Q: What does r²SCAN+rVV10 give for Pb adatom on free-standing 1H-MoSe2 monolayer with a Mo monovacancy (where it lands)?
A: The Bader effective charge of Pb, positive for electron loss is 0.83 e, the site-projected moment of Pb (Hirshfeld scheme) is 0.05 μ_B, the N↑ − N↓ is 2 μ_B and the closest Pb–Se distance is 2.70 Å.